First-principles data

## reduced-density amorphous InGaZnO4 (ρ = 4.75 g cm⁻³), Ga atom (bonded to 4 O; 3.94 Å from the defect) at interstitial H (charge +1; as a hydroxyl; nearest metals Ga at 2.5 Å, Ga at 2.7 Å, In at 2.8 Å, Ga at 3.3 Å and Ga at 3.9 Å)
r²SCAN results
remark: not checked against measurements; a learned potential made the glass; includes a lasting rearrangement of the glass; without the cell's charged background, about 0.2 eV higher per unit of positive charge; with the core hole its sign may differ
initial-state gallium 1s core-electron binding energy minus its mean value in the film without defects: -0.20 eV
initial-state Ga 1s core-level binding energy shift relative to the same atom in the defect-free structure: -0.09 eV

## amorphous multicomponent oxide with In, Ga and Zn cations in a mole ratio of 1:3:2, Ga atom (bonded to 5 O; 3.32 Å from the defect) at interstitial H (charge -1; as a hydroxyl; nearest metals Zn at 2.6 Å, Ga at 2.6 Å, Ga at 2.7 Å, In at 3.3 Å and In at 3.3 Å)
r²SCAN results
remark: not checked against measurements; a learned potential made the glass; metals trap two of the electrons, and in HSE06 such forms are almost never as stable as charge +1; without the cell's charged background, about 0.2 eV higher per unit of positive charge; with the core hole its sign may differ
initial-state gallium 1s core-electron binding energy minus its mean value in the film without defects: 0.04 eV
initial-state Ga 1s core-level binding energy shift relative to the same atom in the defect-free structure: 0.24 eV

## a-Ga-Zn-O (cation ratio Ga:Zn = 5:1), Ga atom (bonded to 4 O; 2.95 Å from the defect) at an O vacancy holding one H (charge +1; as H on metal; the missing O was bonded to 2 Ga and 1 Zn; nearest metals Ga at 1.9 Å, Ga at 2.0 Å, Ga at 3.2 Å, Ga at 3.3 Å and Zn at 3.5 Å)
r²SCAN results
remark: not checked against measurements; a learned potential made the glass; without the cell's charged background, about 0.2 eV higher per unit of positive charge; with the core hole its sign may differ
initial-state gallium 1s core-electron binding energy minus its mean value in the film without defects: 0.34 eV
initial-state Ga 1s core-level binding energy shift relative to the same atom in the defect-free structure: 0.21 eV

## amorphous Ga2O3, Ga atom (bonded to 4 O; 2.96 Å from the defect) at an O vacancy (charge 0; the missing O was bonded to 3 Ga; nearest metals Ga at 1.6 Å, Ga at 1.6 Å, Ga at 3.0 Å, Ga at 3.1 Å and Ga at 3.8 Å)
r²SCAN results
remark: not checked against measurements; a learned potential made the glass; with the core hole its sign may differ
initial-state gallium 1s core-electron binding energy minus its mean value in the film without defects: 0.53 eV
initial-state Ga 1s core-level binding energy shift relative to the same atom in the defect-free structure: 0.27 eV